DFT results

Compound; Symmetry; System; Theory; Remark; Principal ²⁷Al hyperfine coupling of smallest magnitude [MHz]; Aluminum-27 A-tensor principal value ranked second by magnitude [MHz]; Aluminum-27 A-tensor principal value with the largest magnitude [MHz]
theta-alumina; -; aluminum-site hafnium neighboring a hydrogen interstitial, charge +1, spin 1/2, on the Al site with 6 O at a mean 1.93 Å, about Cs symmetry, nucleus: Al with 6 O at 1.88 to 2.00 Å, 4.75 Å from the atom with the most spin; HSE06; "this charge is never the stable one; the isotropic part lacks core polarization"; 20.3; 20.4; 24.0
wurtzite AlN; P63mc; Mg on Al's site next to Si on Al's site, charge +1, spin 1/2, about C1 symmetry, nucleus: Al with 4 N at 1.86 to 1.91 Å, 1.9 Å from the atom with the most spin; HSE06; the isotropic part lacks core polarization; -25.3; -28.6; -29.6